DFT results

Q: What does HSE06 hybrid DFT give for holes in SrGa12O19 magnetoplumbite?
A: The S at carrier concentration 1e+18 cm⁻³ and T = 600 K is 745 uV/K, the S at carrier concentration 1e+19 cm⁻³ and T = 600 K is 547 uV/K, the S at carrier concentration 1e+20 cm⁻³ and T = 600 K is 351 uV/K and the S at carrier concentration 1e+21 cm⁻³ and T = 600 K is 162 uV/K.

Q: What does r2SCAN with spin–orbit coupling give for holes in omega-WB2 (remark: The undoped crystal's own electrons and holes change the coefficient by 10 μV/K or more up to 10²¹ per cm³ at 300 K, up to 10²¹ at 600 K and up to 10²¹ at 900 K, and the second set's often at heavier doping and lower temperature too. Those values, of which some even have their sign reversed, hang on the overlap, and on giving electrons and holes the same relaxation time. r2SCAN can close a real gap)?
A: The S at carrier concentration 1e+21 cm⁻³ and T = 600 K is -5 uV/K.

Task: estimate the HSE06 with spin–orbit coupling result for holes in Br3 Rh1 in C2/m, no. 12.
Answer: S at carrier concentration 1e+18 cm⁻³ and T = 600 K 764 uV/K, S at carrier concentration 1e+19 cm⁻³ and T = 600 K 566 uV/K, S at carrier concentration 1e+20 cm⁻³ and T = 600 K 368 uV/K and S at carrier concentration 1e+21 cm⁻³ and T = 600 K 176 uV/K

Q: What does r2SCAN with spin–orbit coupling give for holes in As2 Sn2 Te5 in P-3m1, no. 164 (remark: The undoped crystal's own electrons and holes change the coefficient by 10 μV/K or more up to 10¹⁹ per cm³ at 300 K, up to 10²⁰ at 600 K and up to 10²⁰ at 900 K, and the second set's often at heavier doping and lower temperature too. Those values hang on the gap, and on giving electrons and holes the same relaxation time. r2SCAN usually makes a gap too narrow)?
A: The S at carrier concentration 1e+21 cm⁻³ and T = 600 K is 67 uV/K.

Task: estimate the HSE06 with spin–orbit coupling result for holes in F8 O2 V2 Zn1 in P-1, no. 2 (remark: The holes are so heavy that they may hop rather than move in bands, which the calculation assumes).
Answer: S at carrier concentration 1e+18 cm⁻³ and T = 600 K 870 uV/K, S at carrier concentration 1e+19 cm⁻³ and T = 600 K 671 uV/K, S at carrier concentration 1e+20 cm⁻³ and T = 600 K 473 uV/K and S at carrier concentration 1e+21 cm⁻³ and T = 600 K 274 uV/K

Q: What does r2SCAN with spin–orbit coupling give for holes in N4 Ti2 Zr1 in Cmcm, no. 63 (remark: The undoped crystal's own electrons and holes change the coefficient by 10 μV/K or more up to 10²¹ per cm³ at 300 K, up to 10²¹ at 600 K and up to 10²¹ at 900 K, and the second set's often at heavier doping and lower temperature too. Those values hang on the overlap, and on giving electrons and holes the same relaxation time. r2SCAN can close a real gap. HSE06 gives these bands no gap)?
A: The S at carrier concentration 1e+18 cm⁻³ and T = 600 K is 4 uV/K.

Task: estimate the r2SCAN with spin–orbit coupling result for electrons in BeS in P63mc.
Answer: S at carrier concentration 1e+18 cm⁻³ and T = 600 K -567 uV/K, S at carrier concentration 1e+19 cm⁻³ and T = 600 K -370 uV/K, S at carrier concentration 1e+20 cm⁻³ and T = 600 K -177 uV/K and S at carrier concentration 1e+21 cm⁻³ and T = 600 K -53 uV/K

Q: What does HSE06 with spin–orbit coupling give for holes in Cd1 Hg1 Se2 in P3m1, no. 156?
A: The S at carrier concentration 1e+18 cm⁻³ and T = 600 K is 492 uV/K, the S at carrier concentration 1e+19 cm⁻³ and T = 600 K is 385 uV/K, the S at carrier concentration 1e+20 cm⁻³ and T = 600 K is 203 uV/K and the S at carrier concentration 1e+21 cm⁻³ and T = 600 K is 77 uV/K.

Q: What does HSE06 with spin–orbit coupling give for holes in F1 Na1 O4 S1 Zn1 in C2/c, no. 15?
A: The S at carrier concentration 1e+18 cm⁻³ and T = 600 K is 788 uV/K, the S at carrier concentration 1e+19 cm⁻³ and T = 600 K is 589 uV/K, the S at carrier concentration 1e+20 cm⁻³ and T = 600 K is 392 uV/K and the S at carrier concentration 1e+21 cm⁻³ and T = 600 K is 202 uV/K.

Task: estimate the HSE06 with spin–orbit coupling result for holes in Cu2CdSiS4 in I-42m.
Answer: S at carrier concentration 1e+18 cm⁻³ and T = 600 K 740 uV/K, S at carrier concentration 1e+19 cm⁻³ and T = 600 K 542 uV/K, S at carrier concentration 1e+20 cm⁻³ and T = 600 K 347 uV/K and S at carrier concentration 1e+21 cm⁻³ and T = 600 K 171 uV/K

Q: What does HSE06 with spin–orbit coupling give for holes in Cu1 In1 S1 Se1 in I212121, no. 24?
A: The S at carrier concentration 1e+18 cm⁻³ and T = 600 K is 666 uV/K, the S at carrier concentration 1e+19 cm⁻³ and T = 600 K is 468 uV/K, the S at carrier concentration 1e+20 cm⁻³ and T = 600 K is 278 uV/K and the S at carrier concentration 1e+21 cm⁻³ and T = 600 K is 118 uV/K.

Task: estimate the r2SCAN with spin–orbit coupling result for electrons in K2Ag4S3 in C2/m (remark: The undoped crystal's own electrons and holes change the coefficient by 10 μV/K or more up to 10¹⁸ per cm³ at 600 K and up to 10¹⁹ at 900 K, and the second set's often at heavier doping and lower temperature too. Those values hang on the gap, and on giving electrons and holes the same relaxation time. r2SCAN usually makes a gap too narrow. HSE06 gives these bands a gap of 0.88 eV).
Answer: S at carrier concentration 1e+21 cm⁻³ and T = 600 K -18 uV/K

Q: What does HSE06 with spin–orbit coupling give for holes in Ba2CaC6O6N6 in R-3 (remark: The holes are so heavy that they may hop rather than move in bands, which the calculation assumes)?
A: The S at carrier concentration 1e+18 cm⁻³ and T = 600 K is 809 uV/K, the S at carrier concentration 1e+19 cm⁻³ and T = 600 K is 610 uV/K, the S at carrier concentration 1e+20 cm⁻³ and T = 600 K is 412 uV/K and the S at carrier concentration 1e+21 cm⁻³ and T = 600 K is 212 uV/K.

Q: What does r2SCAN with spin–orbit coupling give for electrons in Hf1 Si1 Te1 in P4/nmm, no. 129 (remark: The undoped crystal's own electrons and holes change the coefficient by 10 μV/K or more up to 10²¹ per cm³ at 300 K, up to 10²¹ at 600 K and up to 10²¹ at 900 K, and the second set's often at heavier doping and lower temperature too. Those values hang on the overlap, and on giving electrons and holes the same relaxation time. r2SCAN can close a real gap. HSE06 gives these bands no gap)?
A: The S at carrier concentration 1e+18 cm⁻³ and T = 600 K is -4 uV/K and the S at carrier concentration 1e+19 cm⁻³ and T = 600 K is -4 uV/K.

Task: estimate the r2SCAN with spin–orbit coupling result for electrons in Au1 Ba1 Se3 in P21/m, no. 11 (remark: The undoped crystal's own electrons and holes change the coefficient by 10 μV/K or more up to 10²¹ per cm³ at 300 K, up to 10²¹ at 600 K and up to 10²¹ at 900 K, and the second set's often at heavier doping and lower temperature too. Those values, of which some even have their sign reversed, hang on the overlap, and on giving electrons and holes the same relaxation time. r2SCAN can close a real gap. HSE06 gives these bands no gap).
Answer: S at carrier concentration 1e+20 cm⁻³ and T = 600 K 1 uV/K and S at carrier concentration 1e+21 cm⁻³ and T = 600 K 5 uV/K

Task: estimate the HSE06 with spin–orbit coupling result for holes in Lu2Ti2O7 in C2/m.
Answer: S at carrier concentration 1e+18 cm⁻³ and T = 600 K 769 uV/K, S at carrier concentration 1e+19 cm⁻³ and T = 600 K 571 uV/K, S at carrier concentration 1e+20 cm⁻³ and T = 600 K 374 uV/K and S at carrier concentration 1e+21 cm⁻³ and T = 600 K 189 uV/K